Simulation summary

crystal & space group & case & method & remark & EA [eV] & lab value \\
\hline
BiSbSeTe$_{2}$ & - & nanosheet & GGA-PBEsol & doubtful & 4.7 & - \\
K$_{5}$Ba$_{2}$Sb$_{3}$ & I4/mmm, No. 139 & (100) face, 11.6 Å thick layer & HSEsol & - & 2.0 & - \\
α-cristobalite silica & P4$_{1}$2$_{1}$2, No. 92 & (001) face, 5.3 Å thick layer & WC & - & 4.1 & SiO2 (phase not stated): electron affinity = 0.9 eV \\
Ga6P3Sb2As & C2 & (100) surface, 12.3 Å film & r2SCAN meta-GGA & - & 4.0 & - \\
Pb3SnO4 & Pmm2 & sheet, 2 layers & GGA-PBE & doubtful & 3.2 & - \\
PbCdSSe & R3m, No. 160 & (11$\bar{2}$0) face, 4.1 Å thick layer & HSE03 & - & 3.0 & - \\
Ga$_{2}$AlSb$_{3}$ & P3m1, No. 156 & (11$\bar{2}$0) face, 8.8 Å thick layer & GGA-PBE & - & 3.9 & - \\
silicon-XII & - & (11$\bar{2}$0) face, film thickness: 16.5 Å, termination: H & GGA-PBE & - & 4.1 & - \\
Mg2SSe & P3m1 & (11-20) surface, 6.2 Å film & GGA-PBEsol & - & 2.9 & - \\
anhydrite (CaSO4) & Cmcm & (100) surface, 7.0 Å film & GGA-PBEsol & - & 1.8 & - \\
Cd$_{2}$AsCl & P3m1, No. 156 & (11$\bar{2}$0) face, 4.5 Å thick layer & GGA-PBE & - & 3.7 & - \\
In$_{3}$PAsSb & Imm2, No. 44 & (100) face, 6.5 Å thick layer & HSE06 hybrid DFT & - & 4.4 & - \\